Computed values

Task: estimate the TASK result for an undercoordinated Ge site (one dangling bond, three bonds to Ge) occupied by N instead of Ge near the interface between a film of GeO₂ and its Ge(001) substrate (depth in Ge = 1.5 Å, relative to interface 2) (remark: one site in one model; the same calculation in HSE06 missed its lab check).
Answer: (0/-1) charge transition level above the Ge VBM 0.72 eV